Relaxed structures from a DFT study of W on Hf's site next to Y on Hf's site in HfZrO4 (Pc)

They can include metastable forms and reference structures, such as a clean host or a free molecule. Learned potentials proposed many of the starting structures, and made any amorphous part.

A periodic cell (Hf22O96WYZr24, charge +1), relaxed in HSE06:
144
Lattice="-5.2703 -10.0914 5.0721 -5.2277 5.0457 -10.1443 5.2845 -5.0457 -10.1443" pbc="T T T"
Zr -0.078 -1.125 -17.813
O -1.271 0.152 -16.509
O -1.321 -4.826 -16.439
O -0.547 -2.435 -15.885
Hf -2.419 -6.226 -15.226
W 0.241 -3.892 -15.208
Y -2.49 -1.202 -15.153
O -1.02 -4.812 -14.035
O -3.747 -5.198 -13.945
O -3.872 -0.109 -13.863
O -1.136 0.212 -13.884
O 0.69 -2.924 -13.567
O -4.506 -7.909 -13.41
O -1.885 -7.17 -13.402
O -4.493 -2.818 -13.45
O -1.845 -2.194 -13.229
Zr -2.736 -8.885 -12.67
Zr -5.388 -6.24 -12.659
Zr -0.095 -6.243 -12.657
Zr 2.536 -3.874 -12.677
Zr -2.782 -3.832 -12.617
Zr -0.136 -1.167 -12.636
Zr -2.755 1.194 -12.645
O -3.975 -10.345 -11.392
O -1.369 -9.903 -11.403
O -4.024 -5.234 -11.392
O 1.259 -5.225 -11.413
O -1.376 -4.865 -11.435
O 3.869 -4.861 -11.403
O -1.372 0.184 -11.374
O -4.007 -0.19 -11.339
O -3.319 -7.922 -10.871
O -5.949 -7.249 -10.858
O -0.693 -7.236 -10.883
O 1.904 -2.821 -10.947
O -5.958 -2.198 -10.862
O -3.334 -2.865 -10.832
O -0.675 -2.171 -10.801
O -3.318 2.193 -10.84
Hf -2.418 -11.254 -10.127
Hf -5.062 -8.946 -10.135
Hf 0.201 -8.919 -10.145
Hf -2.43 -6.225 -10.145
Hf 2.831 -6.228 -10.132
Hf -5.074 -3.88 -10.126
Hf 0.213 -3.865 -10.128
Hf -2.426 -1.174 -10.115
Hf -5.049 1.181 -10.103
O -3.812 -10.292 -8.861
O -1.192 -9.923 -8.886
O -3.806 -5.231 -8.875
O 1.468 -5.218 -8.879
O -6.436 -4.866 -8.862
O -1.177 -4.868 -8.889
O 4.086 -4.86 -8.904
O -6.432 0.168 -8.865
O -1.182 0.197 -8.853
O -3.793 -0.189 -8.796
O 0.726 -7.902 -8.37
O -1.905 -7.229 -8.35
O -1.926 -12.273 -8.333
O -4.525 -7.91 -8.34
O -7.164 -7.212 -8.311
O 3.378 -7.215 -8.298
O -4.548 -2.875 -8.333
O 0.744 -2.859 -8.346
O -7.171 -2.166 -8.323
O -1.904 -2.179 -8.318
O -4.51 2.189 -8.308
Zr -0.143 -11.28 -7.607
Zr -2.773 -8.902 -7.597
Zr 2.467 -8.909 -7.614
Zr -5.387 -6.238 -7.597
Zr -0.144 -6.225 -7.599
Zr -8.018 -3.869 -7.599
Zr -2.77 -3.869 -7.608
Zr 2.503 -3.875 -7.57
Zr -5.418 -1.206 -7.604
Zr -0.135 -1.189 -7.604
Zr -2.743 1.203 -7.594
O 1.168 -5.168 -6.358
O 1.247 -10.354 -6.341
O -4.018 -10.26 -6.316
O -1.388 -9.907 -6.329
O -9.272 -5.223 -6.321
O -4.028 -5.215 -6.329
O -6.648 -4.857 -6.326
O -1.425 -4.86 -6.328
O -1.435 0.157 -6.32
O -4.142 -0.084 -6.249
O 1.888 -8.016 -5.873
O -0.721 -12.288 -5.801
O -3.341 -7.892 -5.798
O -5.963 -7.227 -5.775
O -0.704 -7.234 -5.794
O -8.578 -2.866 -5.777
O 1.938 -2.869 -5.774
O -3.361 -2.808 -5.822
O -5.976 -2.189 -5.803
O -0.697 -2.189 -5.785
O -3.352 2.088 -5.668
Hf 0.189 -13.941 -5.075
Hf -2.444 -11.264 -5.064
Hf -5.065 -8.911 -5.054
Hf 0.199 -8.934 -5.079
Hf -7.692 -6.212 -5.069
Hf -2.442 -6.223 -5.065
Hf -5.073 -3.872 -5.078
Hf 0.177 -3.868 -5.048
Hf -2.403 -1.21 -5.036
O -3.814 -10.263 -3.795
O -1.179 -9.924 -3.791
O -9.081 -5.217 -3.796
O -3.836 -5.224 -3.808
O -6.457 -4.847 -3.8
O -1.225 -4.85 -3.796
O -3.809 -0.153 -3.833
O -1.176 0.176 -3.793
O -1.918 -12.287 -3.273
O -4.549 -7.908 -3.254
O -1.917 -7.22 -3.255
O -4.539 -2.859 -3.278
O 0.714 -2.822 -3.256
O -1.92 -2.171 -3.25
O -7.188 -7.208 -3.246
Zr -2.777 -8.905 -2.518
Zr -5.407 -6.22 -2.533
Zr -0.159 -6.205 -2.516
Zr -2.782 -3.877 -2.528
Zr -0.135 -1.176 -2.51
O -4.053 -10.276 -1.251
O -4.034 -5.233 -1.265
O -1.422 -9.918 -1.247
O -1.407 -4.852 -1.247
O -3.36 -7.899 -0.712
O -6.016 -7.259 -0.738
O -3.35 -2.855 -0.728
O -0.709 -2.183 -0.689
Hf -2.459 -11.276 0.022
Hf -5.083 -8.919 0.009
Hf -2.456 -6.22 0.002
O -3.828 -10.26 1.275
O -3.851 -5.23 1.254
O -4.569 -7.918 1.814

A periodic cell (Hf22O96WYZr24, net moment 1 μB), relaxed in HSE06:
144
Lattice="-5.2703 -10.0914 5.0721 -5.2277 5.0457 -10.1443 5.2845 -5.0457 -10.1443" pbc="T T T"
Zr -0.116 -1.183 -17.75
O -1.429 -4.933 -16.51
O -1.353 0.265 -16.485
O -0.738 -2.081 -16.024
Hf -2.424 -6.237 -15.2
Y 0.169 -3.833 -15.18
Hf -2.405 -1.15 -15.232
O -1.151 0.172 -13.95
O -3.821 -5.242 -13.947
O -1.24 -4.937 -13.89
O -3.79 -0.172 -13.944
O -1.862 -2.214 -13.451
O -4.531 -7.922 -13.41
O -1.89 -7.275 -13.416
O -4.513 -2.87 -13.408
O 0.775 -2.865 -13.231
Zr -2.767 -8.916 -12.669
Zr -5.378 -6.227 -12.667
Zr -0.128 -6.237 -12.672
Zr -2.75 -3.883 -12.681
Zr 2.491 -3.874 -12.651
Zr -0.132 -1.191 -12.652
Zr -2.751 1.183 -12.672
O -3.974 -10.3 -11.372
O -1.446 -9.999 -11.367
O -4.003 -5.228 -11.399
O 1.249 -5.233 -11.387
O -1.375 -4.865 -11.378
O 3.879 -4.87 -11.401
O -4.013 -0.183 -11.409
O -1.386 0.182 -11.397
O -3.326 -7.899 -10.871
O -0.71 -7.268 -10.879
O -3.318 -2.857 -10.865
O -5.953 -2.195 -10.872
O -3.317 2.189 -10.866
O -5.931 -7.216 -10.843
O 1.964 -2.88 -10.803
O -0.694 -2.18 -10.839
W -2.387 -11.274 -10.137
Hf -5.047 -8.922 -10.148
Hf 0.219 -8.903 -10.127
Hf -2.429 -6.219 -10.134
Hf 2.829 -6.219 -10.14
Hf -5.053 -3.867 -10.133
Hf 0.2 -3.87 -10.135
Hf -2.435 -1.181 -10.135
Hf -5.058 1.175 -10.143
O -3.75 -10.334 -8.905
O -1.192 -9.904 -8.895
O -3.807 -5.232 -8.869
O 1.443 -5.231 -8.868
O -6.43 -4.87 -8.868
O -1.18 -4.865 -8.865
O 4.07 -4.864 -8.884
O -3.809 -0.174 -8.897
O -6.425 0.175 -8.88
O -1.183 0.18 -8.873
O -1.951 -12.209 -8.466
O 3.348 -7.233 -8.364
O -7.161 -2.193 -8.351
O -4.534 -7.95 -8.328
O 0.713 -7.918 -8.338
O -7.16 -7.222 -8.331
O -1.908 -7.222 -8.332
O -4.534 -2.867 -8.331
O 0.71 -2.868 -8.321
O -1.915 -2.167 -8.318
O -4.526 2.177 -8.34
Zr -0.121 -11.255 -7.609
Zr -2.76 -8.913 -7.609
Zr 2.498 -8.906 -7.592
Zr -5.39 -6.238 -7.602
Zr -0.136 -6.22 -7.597
Zr -8.019 -3.864 -7.596
Zr -2.769 -3.858 -7.59
Zr 2.488 -3.853 -7.612
Zr -5.385 -1.173 -7.583
Zr -0.136 -1.18 -7.595
Zr -2.753 1.168 -7.63
O -3.939 -0.199 -6.368
O -4.019 -10.276 -6.338
O 1.204 -10.273 -6.329
O -1.398 -9.912 -6.342
O -9.281 -5.235 -6.333
O -4.022 -5.234 -6.327
O 1.242 -5.223 -6.329
O -6.65 -4.866 -6.32
O -1.388 -4.857 -6.328
O -1.365 0.233 -6.322
O -0.731 -12.303 -5.854
O -3.258 2.384 -5.863
O -3.332 -7.907 -5.791
O 1.919 -7.902 -5.793
O -5.956 -7.239 -5.8
O -0.707 -7.232 -5.796
O -8.602 -2.862 -5.801
O -3.326 -2.868 -5.773
O 1.92 -2.846 -5.794
O -5.953 -2.196 -5.786
O -0.705 -2.17 -5.788
Hf 0.181 -13.97 -5.079
Hf -2.439 -11.264 -5.064
Hf -5.069 -8.919 -5.072
Hf 0.184 -8.91 -5.065
Hf -7.693 -6.228 -5.062
Hf -2.438 -6.221 -5.07
Hf -5.067 -3.873 -5.058
Hf 0.189 -3.859 -5.065
Hf -2.448 -1.156 -5.072
O -3.824 -10.272 -3.808
O -1.199 -9.91 -3.807
O -9.07 -5.22 -3.806
O -3.817 -5.241 -3.797
O -6.436 -4.874 -3.774
O -1.189 -4.869 -3.805
O -1.196 0.196 -3.796
O -3.788 -0.218 -3.749
O -1.914 -12.257 -3.259
O -4.554 -7.925 -3.256
O -7.149 -7.238 -3.284
O -1.92 -7.228 -3.268
O -4.549 -2.883 -3.255
O 0.715 -2.861 -3.268
O -1.909 -2.187 -3.266
Zr -2.777 -8.912 -2.532
Zr -5.395 -6.239 -2.533
Zr -0.15 -6.229 -2.534
Zr -2.779 -3.859 -2.533
Zr -0.158 -1.186 -2.531
O -4.025 -10.274 -1.259
O -1.406 -9.9 -1.256
O -4.056 -5.214 -1.257
O -1.415 -4.867 -1.261
O -3.377 -7.881 -0.737
O -3.349 -2.854 -0.721
O -0.721 -2.192 -0.73
O -5.995 -7.175 -0.649
Hf -2.447 -11.268 0.007
Hf -5.077 -8.924 0.011
Hf -2.447 -6.223 0.008
O -3.836 -10.257 1.262
O -3.829 -5.226 1.274
O -4.582 -7.909 1.815

A periodic cell (Hf22O96WYZr24, charge -1, net moment 2 μB), relaxed in HSE06:
144
Lattice="-5.2703 -10.0914 5.0721 -5.2277 5.0457 -10.1443 5.2845 -5.0457 -10.1443" pbc="T T T"
Zr -0.108 -1.186 -17.749
O -1.371 -4.858 -16.475
O -1.366 0.172 -16.472
O -0.672 -2.198 -15.945
Hf -2.419 -6.22 -15.207
Hf 0.216 -3.874 -15.211
Hf -2.407 -1.183 -15.21
O -3.8 -5.216 -13.974
O -3.779 -0.175 -13.954
O -1.161 -4.872 -13.949
O -1.156 0.163 -13.946
O -4.518 -7.918 -13.401
O -1.903 -7.218 -13.397
O -4.522 -2.861 -13.419
O 0.744 -2.873 -13.414
O -1.871 -2.191 -13.427
Zr -2.753 -8.905 -12.661
Zr -5.388 -6.231 -12.661
Zr -0.126 -6.221 -12.668
Zr -2.757 -3.868 -12.67
Zr 2.51 -3.866 -12.676
Zr -0.116 -1.191 -12.674
Zr -2.756 1.172 -12.677
O -4.011 -10.283 -11.403
O -1.38 -9.913 -11.4
O -3.938 -5.308 -11.448
O 1.258 -5.229 -11.399
O 3.882 -4.85 -11.401
O -1.352 -4.842 -11.4
O -4.011 -0.162 -11.413
O -1.378 0.184 -11.408
O -5.979 -7.258 -10.881
O -0.702 -7.234 -10.869
O 1.945 -2.854 -10.877
O -3.257 -2.808 -10.932
O -0.652 -2.168 -10.852
O -6.002 -2.074 -10.946
O -3.318 2.203 -10.874
O -3.319 -7.927 -10.837
Hf -5.058 1.18 -10.15
Hf -2.425 -11.271 -10.141
Hf -5.064 -8.919 -10.136
Hf 0.199 -8.906 -10.14
Hf -2.437 -6.207 -10.146
Hf 2.834 -6.212 -10.134
Hf 0.209 -3.868 -10.136
Y -5.094 -3.848 -10.124
Hf -2.418 -1.177 -10.145
O -3.802 -10.279 -8.876
O -1.175 -9.915 -8.879
O 1.462 -5.213 -8.867
O -1.172 -4.869 -8.878
O 4.089 -4.867 -8.872
O -3.808 -0.182 -8.883
O -6.444 0.186 -8.883
O -1.171 0.186 -8.873
O -3.784 -5.272 -8.822
O -6.54 -4.934 -8.824
O -7.165 -7.267 -8.435
O -7.138 -2.205 -8.376
O -1.902 -12.268 -8.335
O -4.548 -7.929 -8.326
O 0.724 -7.908 -8.341
O -1.896 -7.234 -8.334
O 3.348 -7.22 -8.331
O 0.728 -2.866 -8.329
O -1.895 -2.181 -8.339
O -4.531 2.173 -8.334
O -4.498 -2.852 -8.175
Zr -0.13 -11.277 -7.611
Zr -2.764 -8.905 -7.608
Zr 2.486 -8.908 -7.607
Zr -5.39 -6.227 -7.603
Zr -0.137 -6.221 -7.599
Zr -8.028 -3.884 -7.62
Zr -2.767 -3.864 -7.582
Zr 2.5 -3.839 -7.579
Zr -5.402 -1.177 -7.591
Zr -0.13 -1.185 -7.6
Zr -2.763 1.176 -7.608
O -4.017 -10.273 -6.333
O 1.234 -10.273 -6.343
O -1.39 -9.906 -6.336
O -9.274 -5.222 -6.335
O -4.031 -5.238 -6.31
O 1.234 -5.214 -6.326
O -6.646 -4.853 -6.314
O -1.388 -4.865 -6.33
O -4.014 -0.19 -6.327
O -1.388 0.186 -6.333
O -0.694 -12.277 -5.805
O -3.34 -7.901 -5.799
O 1.918 -7.897 -5.805
O -5.978 -7.248 -5.82
O -0.706 -7.232 -5.798
O -8.585 -2.853 -5.796
O 1.914 -2.829 -5.776
O -5.958 -2.173 -5.769
O -0.711 -2.186 -5.788
O -3.33 2.183 -5.794
O -3.303 -2.886 -5.715
Hf 0.19 -13.956 -5.065
Hf -2.434 -11.267 -5.076
Hf -5.067 -8.92 -5.074
Hf 0.187 -8.916 -5.07
Hf -7.695 -6.214 -5.063
Hf -2.444 -6.22 -5.069
Hf -5.072 -3.867 -5.064
Hf 0.195 -3.857 -5.063
Hf -2.437 -1.174 -5.062
O -3.817 -10.275 -3.807
O -1.191 -9.907 -3.8
O -9.071 -5.223 -3.803
O -3.829 -5.233 -3.795
O -6.446 -4.869 -3.794
O -1.205 -4.859 -3.813
O -3.822 -0.184 -3.8
O -1.197 0.187 -3.803
O -1.909 -12.29 -3.309
O -4.557 -7.921 -3.268
O -7.176 -7.225 -3.266
O -1.932 -7.233 -3.288
O -4.568 -2.872 -3.244
O 0.686 -2.891 -3.235
O -1.926 -2.157 -3.242
Zr -2.781 -8.923 -2.523
Zr -5.405 -6.234 -2.525
Zr -0.167 -6.219 -2.538
Zr -2.79 -3.851 -2.54
Zr -0.152 -1.185 -2.527
O -4.031 -10.296 -1.251
O -1.48 -10 -1.272
O -4.036 -5.223 -1.257
O -1.417 -4.78 -1.267
O -3.354 -7.902 -0.729
O -5.975 -7.241 -0.72
O -3.354 -2.844 -0.715
O -0.706 -2.16 -0.694
W -2.434 -11.268 0.044
Hf -5.073 -8.934 -0.005
Hf -2.451 -6.198 -0.02
O -3.863 -10.325 1.254
O -3.841 -5.225 1.27
O -4.556 -7.932 1.803

A periodic cell (Hf22O96WYZr24, charge +1), relaxed in DD-r2SCAN (20.5% exact exchange):
144
Lattice="-5.2573 -10.0683 5.0593 -5.2122 5.0342 -10.1186 5.2723 -5.0342 -10.1186" pbc="T T T"
Zr -0.075 -1.126 -17.77
O -1.256 0.159 -16.47
O -1.297 -4.806 -16.395
O -0.538 -2.419 -15.839
Hf -2.41 -6.212 -15.189
W 0.239 -3.888 -15.177
Y -2.478 -1.199 -15.122
O -1.031 -4.79 -13.999
O -3.747 -5.198 -13.916
O -1.134 0.218 -13.855
O -3.866 -0.116 -13.836
O 0.683 -2.926 -13.524
O -4.501 -7.904 -13.368
O -1.887 -7.144 -13.36
O -4.485 -2.825 -13.41
O -1.847 -2.178 -13.186
Zr 2.528 -3.866 -12.651
Zr -2.727 -8.869 -12.642
Zr -5.369 -6.224 -12.633
Zr -0.094 -6.228 -12.628
Zr -2.768 -3.829 -12.594
Zr -0.128 -1.166 -12.608
Zr -2.743 1.188 -12.617
O -3.954 -10.325 -11.368
O -1.355 -9.878 -11.378
O -4.001 -5.228 -11.368
O 1.266 -5.217 -11.389
O -1.361 -4.85 -11.406
O 3.868 -4.845 -11.378
O -3.987 -0.194 -11.315
O -1.358 0.187 -11.348
O 1.904 -2.819 -10.911
O -3.304 -7.909 -10.834
O -5.927 -7.227 -10.82
O -0.685 -7.216 -10.846
O -3.317 -2.865 -10.797
O -5.936 -2.189 -10.823
O -0.666 -2.162 -10.764
O -3.303 2.182 -10.802
Hf -2.41 -11.227 -10.105
Hf -5.046 -8.926 -10.113
Hf 0.202 -8.902 -10.123
Hf -2.422 -6.21 -10.122
Hf 2.825 -6.211 -10.111
Hf -5.058 -3.875 -10.107
Hf 0.214 -3.86 -10.107
Hf -2.417 -1.171 -10.096
Hf -5.035 1.175 -10.083
O -1.194 -9.893 -8.87
O -3.802 -5.227 -8.86
O 1.456 -5.216 -8.864
O -1.18 -4.85 -8.872
O 4.067 -4.843 -8.887
O -3.807 -10.274 -8.846
O -6.426 -4.847 -8.847
O -3.788 -0.197 -8.783
O -6.42 0.174 -8.845
O -1.185 0.203 -8.838
O -1.927 -12.234 -8.304
O -4.517 -7.902 -8.311
O 0.718 -7.898 -8.34
O -7.152 -7.185 -8.283
O -1.905 -7.201 -8.322
O 3.361 -7.188 -8.27
O -4.542 -2.88 -8.306
O 0.737 -2.864 -8.319
O -1.905 -2.164 -8.291
O -7.159 -2.15 -8.292
O -4.505 2.171 -8.28
Zr -0.139 -11.253 -7.592
Zr -2.762 -8.883 -7.582
Zr 2.463 -8.892 -7.599
Zr -5.371 -6.221 -7.582
Zr -0.14 -6.209 -7.584
Zr -7.996 -3.863 -7.585
Zr -2.759 -3.863 -7.594
Zr 2.498 -3.869 -7.555
Zr -5.397 -1.204 -7.589
Zr -0.131 -1.186 -7.59
Zr -2.733 1.197 -7.581
O 1.257 -10.337 -6.331
O -3.998 -10.24 -6.304
O -1.373 -9.882 -6.317
O -9.239 -5.215 -6.31
O -4.008 -5.207 -6.316
O 1.172 -5.158 -6.346
O -6.621 -4.842 -6.313
O -1.412 -4.845 -6.314
O -1.422 0.16 -6.308
O -4.119 -0.088 -6.239
O -0.713 -12.255 -5.776
O 1.891 -8.009 -5.848
O -3.326 -7.878 -5.773
O -5.942 -7.206 -5.751
O -0.696 -7.215 -5.77
O -8.55 -2.866 -5.751
O 1.937 -2.866 -5.75
O -3.35 -2.805 -5.801
O -5.954 -2.178 -5.778
O -0.692 -2.18 -5.761
O -3.343 2.079 -5.642
Hf 0.188 -13.914 -5.066
Hf -2.437 -11.236 -5.056
Hf 0.199 -8.917 -5.071
Hf -7.671 -6.196 -5.061
Hf -2.434 -6.207 -5.055
Hf -5.059 -3.866 -5.069
Hf -5.051 -8.893 -5.046
Hf 0.177 -3.861 -5.039
Hf -2.399 -1.203 -5.03
O -3.812 -10.248 -3.792
O -1.184 -9.893 -3.789
O -9.063 -5.213 -3.796
O -3.832 -5.219 -3.805
O -6.446 -4.83 -3.797
O -1.228 -4.832 -3.792
O -3.813 -0.16 -3.832
O -1.184 0.184 -3.791
O -1.92 -12.248 -3.258
O -4.535 -2.864 -3.262
O -4.545 -7.902 -3.238
O -7.177 -7.18 -3.232
O -1.92 -7.192 -3.239
O 0.703 -2.828 -3.239
O -1.926 -2.153 -3.236
Zr -2.768 -8.887 -2.517
Zr -5.391 -6.205 -2.531
Zr -0.156 -6.191 -2.514
Zr -2.772 -3.869 -2.525
Zr -0.135 -1.171 -2.509
O -4.033 -10.257 -1.252
O -4.015 -5.226 -1.265
O -1.408 -9.892 -1.248
O -1.395 -4.838 -1.245
O -3.348 -7.885 -0.7
O -5.998 -7.241 -0.727
O -3.337 -2.853 -0.716
O -0.704 -2.174 -0.678
Hf -2.452 -11.248 0.017
Hf -5.07 -8.902 0.004
Hf -2.45 -6.205 -0.001
O -3.848 -5.226 1.244
O -3.828 -10.246 1.264
O -4.565 -7.912 1.816

A periodic cell (Hf22O96WYZr24, net moment 1 μB), relaxed in DD-r2SCAN (20.5% exact exchange):
144
Lattice="-5.2573 -10.0683 5.0593 -5.2122 5.0342 -10.1186 5.2723 -5.0342 -10.1186" pbc="T T T"
Zr -0.112 -1.178 -17.706
O -1.418 -4.919 -16.469
O -1.339 0.27 -16.446
O -0.729 -2.067 -15.971
Hf -2.416 -6.22 -15.163
Hf -2.398 -1.145 -15.195
Y 0.171 -3.825 -15.145
O -3.816 -5.238 -13.915
O -1.242 -4.92 -13.859
O -3.787 -0.179 -13.912
O -1.155 0.18 -13.919
O -4.525 -7.915 -13.365
O -1.891 -7.247 -13.372
O -4.507 -2.875 -13.364
O -1.863 -2.198 -13.408
O 0.766 -2.869 -13.185
Zr -2.756 -8.898 -12.638
Zr -5.361 -6.211 -12.635
Zr -0.125 -6.221 -12.641
Zr -2.741 -3.875 -12.649
Zr 2.49 -3.867 -12.619
Zr -0.129 -1.186 -12.622
Zr -2.741 1.178 -12.642
O -3.983 -5.22 -11.37
O 1.255 -5.226 -11.359
O 3.879 -4.857 -11.373
O -3.992 -0.187 -11.381
O -1.372 0.186 -11.369
O -3.953 -10.281 -11.344
O -1.43 -9.972 -11.337
O -1.362 -4.85 -11.35
O -3.312 -7.885 -10.83
O -5.909 -7.195 -10.8
O -0.704 -7.248 -10.84
O -3.305 -2.855 -10.825
O 1.964 -2.878 -10.761
O -5.932 -2.186 -10.832
O -0.687 -2.17 -10.8
O -3.303 2.179 -10.826
W -2.381 -11.245 -10.11
Hf -5.033 -8.903 -10.123
Hf 0.218 -8.886 -10.104
Hf -2.422 -6.202 -10.109
Hf 2.822 -6.203 -10.115
Hf -5.039 -3.861 -10.108
Hf 0.2 -3.863 -10.112
Hf -2.428 -1.176 -10.11
Hf -5.044 1.17 -10.119
O -3.748 -10.317 -8.884
O -1.195 -9.875 -8.875
O -3.804 -5.228 -8.851
O 4.053 -4.845 -8.866
O -3.807 -0.182 -8.877
O -6.416 0.183 -8.861
O -1.187 0.186 -8.855
O 1.431 -5.227 -8.85
O -6.419 -4.851 -8.849
O -1.183 -4.847 -8.847
O -1.951 -12.173 -8.433
O -4.529 -7.943 -8.296
O 0.702 -7.912 -8.308
O -7.149 -7.194 -8.299
O -1.911 -7.194 -8.301
O 3.331 -7.204 -8.332
O -4.529 -2.872 -8.3
O 0.701 -2.872 -8.29
O -7.148 -2.177 -8.321
O -1.917 -2.151 -8.287
O -4.522 2.161 -8.309
Zr -0.12 -11.23 -7.59
Zr -2.751 -8.893 -7.588
Zr 2.492 -8.888 -7.576
Zr -5.374 -6.222 -7.584
Zr -0.134 -6.205 -7.579
Zr -7.995 -3.856 -7.578
Zr -2.759 -3.851 -7.573
Zr 2.482 -3.846 -7.595
Zr -5.37 -1.169 -7.567
Zr -0.134 -1.176 -7.577
Zr -2.745 1.165 -7.612
O -3.919 -0.205 -6.353
O -3.999 -10.257 -6.321
O 1.209 -10.253 -6.313
O -1.385 -9.886 -6.325
O -9.247 -5.228 -6.316
O -4.002 -5.226 -6.312
O 1.247 -5.214 -6.314
O -6.623 -4.851 -6.304
O -1.375 -4.842 -6.312
O -1.353 0.236 -6.307
O -0.725 -12.272 -5.826
O -3.32 -7.893 -5.763
O 1.917 -7.887 -5.767
O -5.936 -7.219 -5.773
O -0.702 -7.212 -5.769
O -8.576 -2.86 -5.774
O 1.92 -2.844 -5.767
O -5.934 -2.187 -5.759
O -0.698 -2.161 -5.761
O -3.247 2.374 -5.839
O -3.313 -2.867 -5.744
Hf 0.181 -13.94 -5.066
Hf -2.433 -11.236 -5.051
Hf -5.056 -8.902 -5.06
Hf 0.184 -8.892 -5.054
Hf -7.672 -6.212 -5.05
Hf -2.432 -6.204 -5.058
Hf 0.188 -3.853 -5.054
Hf -2.44 -1.152 -5.059
Hf -5.053 -3.866 -5.046
O -3.822 -10.256 -3.801
O -1.202 -9.88 -3.8
O -9.053 -5.215 -3.799
O -3.815 -5.237 -3.792
O -6.426 -4.855 -3.768
O -1.194 -4.85 -3.8
O -1.199 0.202 -3.791
O -3.783 -0.224 -3.742
O -7.138 -7.211 -3.266
O -1.923 -7.2 -3.25
O -1.917 -12.217 -3.239
O -4.55 -7.919 -3.238
O -4.545 -2.887 -3.236
O 0.705 -2.867 -3.249
O -1.91 -2.172 -3.248
Zr -2.769 -8.893 -2.526
Zr -5.379 -6.224 -2.528
Zr -0.148 -6.213 -2.529
Zr -2.77 -3.852 -2.528
Zr -0.156 -1.182 -2.526
O -4.006 -10.254 -1.255
O -1.395 -9.873 -1.252
O -4.037 -5.206 -1.254
O -1.403 -4.852 -1.259
O -3.365 -7.867 -0.723
O -3.338 -2.853 -0.706
O -0.716 -2.183 -0.715
O -5.976 -7.154 -0.634
Hf -2.442 -11.24 0.006
Hf -5.065 -8.906 0.01
Hf -2.442 -6.206 0.005
O -3.834 -10.242 1.256
O -3.828 -5.222 1.267
O -4.577 -7.903 1.821
